First-principles data

r2SCAN+rVV10 gives a ferroelectric o-phase (Pca21) ZrO2 (001) layer between two grounded Ti-terminated TiN (111) contacts (8 cation planes thick, rock-salt TiN strained to fit the film, abrupt single-domain model, polarization counted from cubic fluorite, with 1/2 O removed for each outermost cation at its top interface) (remark: not checked against measurements) an energy difference between polarization states (up minus down) of -0.01 J/m^2 and a top-electrode voltage at which both polarization states are equally stable (to first order) of 0.01 V. PBEsol on r2SCAN+rVV10 geometries predicts that a ferroelectric o-phase (Pca21) HfO2 (001) layer between two grounded Ti-terminated TiN (111) contacts (8 cation planes thick, rock-salt TiN strained to fit the film, abrupt single-domain model, polarization counted from cubic fluorite, with 1/2 O removed and 1/2 N added for each outermost cation at its top interface) (remark: not checked against measurements) has an energy difference between polarization states (up minus down) of -0.11 J/m^2. RPBE on r2SCAN+rVV10 geometries gives a shorted FeCAP made of (111)-oriented Pca21 ZrO2 and Ru(0001) electrodes (6 cation planes thick, hcp Ru strained to fit the film, abrupt single-domain model, polarization counted from cubic fluorite, with 1/2 F added for each outermost cation at its top interface) (remark: not checked against measurements) an energy difference between polarization states (up minus down) of -0.01 J/m^2. PBEsol with a finer k-mesh on r2SCAN+rVV10 geometries gives a short-circuited Ru(0001)/wurtzite Al0.67Sc0.33N(0001)/Ru(0001) capacitor (8 cation planes thick, ordered alloy with zigzag chains of the rarer cation, hcp Ru strained to fit the film, abrupt single-domain model, with 1/3 N added for each outermost cation at its top interface) (remark: not checked against measurements) an energy difference between polarization states (up minus down) of -1.10 J/m^2.